Computed values

FePt2Ga (space group I4/mmm, No. 139), +1% strain applied along the [001] axis
functional: WC
electronic density of states near the Fermi level (within about 0.2 eV): 0.703 states/eV per atom
mean carrier speed at the Fermi energy: 3.365 10⁵ m/s
spin polarization P close to the Fermi level: -63.43 %
maximum local spin moment: 2.849 μB
strain-induced change in total energy: 0.600 meV per atom
σ (uniaxial, tension positive): 1.672 GPa

Nb4GaC2 (space group R-3m, No. 166)
functional: HSE06
electronic density of states near the Fermi level (within about 0.2 eV): 0.351 states/eV per atom

Cs2RhCl4IBr (space group I4mm, No. 107)
functional: BEEF-vdW
electronic density of states near the Fermi level (within about 0.2 eV): 0.896 states/eV per atom
spin polarization P close to the Fermi level: -68.92 %
maximum local spin moment: 0.452 μB

Ti3GaC (space group Pm-3m, No. 221), biaxially strained by +1.5% in the (001) plane
functional: HSEsol+SOC
electronic density of states near the Fermi level (within about 0.2 eV): 0.449 states/eV per atom
strain-induced change in total energy: 8.152 meV per atom
average in-plane stress (tensile positive): 6.012 GPa